Calculated properties

At the GGA-PBEsol level, a lead-for-lithium substitution (next to 1 As, 3 Li and 2 Sb) in Cs<sub>2</sub>Li<sub>4</sub>AsSb (Pmm2, #25) (1 in every 16 substituted) (remark: doubtful) shows a net spin moment of the cell of 0.246 μB and a largest spin moment on one atom of 0.032 μB.

According to DFT-LDA, neutral antisite gallium on the arsenic sublattice (site 2 of 2) in Ga<sub>3</sub>Al<sub>3</sub>P<sub>4</sub>As<sub>2</sub> (Cm, #8) (36-atom supercell) (remark: doubtful) has a net spin moment of the cell of 0.179 μB and a largest spin moment on one atom of 0.059 μB.

According to HISS, an arsenic-for-tin substitution in K<sub>2</sub>TiSnO<sub>6</sub> (potassium titanium tin oxide) (P4mm, #99) (1 in every 4 substituted) has a net spin moment of the cell of 7 μB and a largest spin moment on one atom of 0.576 μB.

At the GGA-PBEsol level, an iron-for-aluminum substitution in C54 RuAl<sub>2</sub> (1 in every 32 substituted) (remark: doubtful: the moment doesn't fit the electron count, so bands are partly filled on this k-mesh) shows a net spin moment of the cell of 4.778 μB and a largest spin moment on one atom of 3.062 μB.

According to r2SCAN meta-GGA, a ruthenium-for-tin substitution in ilmenite-type CaSnO<sub>3</sub> (1 in every 8 substituted) has a net spin moment of the cell of 2 μB.

According to GGA-PBEsol, a cobalt-for-tantalum substitution in Zn<sub>3</sub>Ta<sub>2</sub>O<sub>8</sub> (zinc tantalum oxide) (C2/c, #15) (1 in every 4 substituted) has a net spin moment of the cell of 2 μB and a largest spin moment on one atom of 1.119 μB.

At the mBJ level, Ta substituting for Mg in chalcopyrite MgSiP2 (I-42d) (1 in 10) shows a net spin moment of the cell of 1 μB and a largest spin moment on one atom of 0.526 μB.

According to BEEF-vdW, Zn substituting for Mn in Ca3MnNiO6 (R-3c) (1 in 4) (remark: not the ground state) has a net spin moment of the cell of 19 μB and a largest spin moment on one atom of 2.699 μB.